Crystal	Symmetry	System	Method	Remark	Result
polar orthorhombic HfO2	#29	Si–O complex (Si_Hf–O_i), charge +1, spin 1/2, about C1 symmetry, nucleus: Hf with 8 O at 2.03 to 2.87 Å, 2.87 Å from the atom with the most spin	PBEsol on HSE06 geometries	the electron may be partly the host's own	Voronoi spin population of the atom 0.000 electrons
m-ZrO2	-	Pb dopant on a Zr site, charge +1, spin 1/2, about C1 symmetry, nucleus: Pb with 7 O at 2.09 to 2.49 Å, part of the defect, 2.49 Å from the atom with the most spin	r2SCAN on HSE06 geometries	-	Voronoi spin population of the atom 0.000 electrons
4H-SiC	P63mc	interstitial Ir, 4H polytype, charge 0, spin 1/2, about C1 symmetry, nucleus: Si with 3 C at 1.81 to 2.03 Å and 1 Ir at 2.14 Å, 2.87 Å from the atom with the most spin	r2SCAN on HSE06 geometries	-	Voronoi spin population of the atom 0.027 electrons
hexagonal La2O3	-	Y–vacancy complex (Y_La–Va_O), charge -1, spin 1/2, on the O site with 6 La at a mean 2.73 Å, about C1 symmetry, nucleus: La with 7 O at 2.36 to 2.84 Å, with the most spin	PBEsol on HSE06 geometries	this charge is never the stable one; the defect's images may have set the spin's place	Voronoi spin population of the atom 0.076 electrons
diamond cubic Si	-	Au–Te complex (Au_Si–Te_Si), charge +1, spin 1, about C3v symmetry, nucleus: Si with 4 Si at 2.35 to 2.36 Å, 5.92 Å from the atom with the most spin, mean of 6 alike	HSE06	the ground state is unsure	Voronoi spin population of the atom 0.034 electrons; PAW-sphere s spin population of the atom 0.003 electrons; integrated p spin density inside the atomic PAW sphere 0.013 electrons; d-orbital spin population in the atom's PAW sphere 0.001 electrons
2H-AlN	-	Si–Y complex (Si_Al–Y_Al), charge 0, spin 1/2, about C1 symmetry, nucleus: Si with 4 N at 1.76 to 1.87 Å, part of the defect and with the most spin	HSE06	-	Voronoi spin population of the atom 0.239 electrons; PAW-sphere s spin population of the atom 0.010 electrons; integrated p spin density inside the atomic PAW sphere 0.046 electrons; d-orbital spin population in the atom's PAW sphere 0.028 electrons
cubic GaP	-	Ga-on-P antisite defect, charge +1, spin 3/2, about Td symmetry, nucleus: P with 4 Ga at 2.36 Å, 6.68 Å from the atom with the most spin, mean of 12 alike	DD-PBE0 on HSE06 geometries	the ground state is unsure	Voronoi spin population of the atom 0.002 electrons
C	#227	Al–C complex (Al_C–C_i), charge 0, spin 1/2, about C1 symmetry, nucleus: C with 4 C at 1.33 to 1.48 Å, part of the defect, 1.33 Å from the atom with the most spin	r2SCAN on HSE06 geometries	-	Voronoi spin population of the atom 0.003 electrons
zincblende SiGe	-	Ag dopant on a Si site, an ordered alloy, charge -2, spin 1/2, about C1 symmetry, nucleus: Si with 4 Ge at 2.39 to 2.41 Å, 6.06 Å from the atom with the most spin	PBEsol on HSE06 geometries	-	Voronoi spin population of the atom 0.026 electrons
zincblende InP	#216	As dopant on an In site, charge +1, spin 1/2, about Td symmetry, nucleus: In with 4 P at 2.56 Å, 4.97 Å from the atom with the most spin, mean of 12 alike	HSE06	-	Voronoi spin population of the atom 0.000 electrons
rutile SnO2	-	Cr dopant on a Sn site, charge +1, spin 1/2, about D2h symmetry, nucleus: Sn with 6 O at 2.05 to 2.15 Å, 3.69 Å from the atom with the most spin, mean of 4 alike	PBEsol on HSE06 geometries	the ground state is unsure	Voronoi spin population of the atom 0.001 electrons
ZB GaAs	-	Pt dopant on a Ga site, charge 0, spin 3/2, about Td symmetry, nucleus: Ga with 4 As at 2.45 Å, 6.94 Å from the atom with the most spin, mean of 12 alike	r2SCAN on HSE06 geometries	the ground state is unsure	Voronoi spin population of the atom 0.000 electrons